At the PET-OMat-S (machine-learned potential) level, a neutral vacancy on the Sn sublattice (V_Sn) (site 4 of 4) in Sn4GeSi7 [Cm] (36-atom supercell, referenced to the pure elements) (remark: doubtful: a label or description may not fit the structure that was computed) shows an E_form of 0.65 eV.